Calculated properties

Ta2NbN3 (space group R32) by SevenNet-l3i5 (machine-learned potential) -> volume 11.0 Å³/atom